First-principles data

[r²SCAN+rVV10] α-cristobalite SiO2(101) with 4.9 single silanols per nm², band of the bend of OH bonded to In (mixed with the torsion of OH bonded to Si; the higher in wavenumber of 2 such; one mode per cell) at the reacting site after the step In-O-H* + HfCl4 → In-O-HfCl3* + HCl (earlier: InMe3 binds at O-H and loses Me as CH4, then H2O replaces the grafted group's Me with OH, releasing CH4 (twice)), 1.6 nm² cell (remark: such values missed their lab check in r2SCAN+rVV10; the product may have lower forms): harmonic wavenumber = 901 cm-1, harmonic wavenumber with D in place of H = 679 cm-1